Calculated properties

| crystal | space group | system | theory | mean electron mass [electron masses] |
|---|---|---|---|---|
| tetragonal Pb<sub>2</sub>Mg<sub>2</sub>SSe<sub>3</sub> | P4mm, No. 99 | pressurized to 4.5 GPa | WC | 0.24 |